Calculated properties

crystal  symmetry  system  theory  total magnetic moment per atom [μB per atom]
monoclinic MoSn2S6  C2/m, No. 12  [100] axis strained uniaxially by -2%  rev-vdW-DF2  0.09
MgEuLaCu11  Pmc21  -  PBE+U  0.51
Gd2Rh3Ga9  Cmcm  -  PBE+U  0.00
Bi2RuAlO6  P4/mmm  at 8 GPa  PBEsol+U  0.08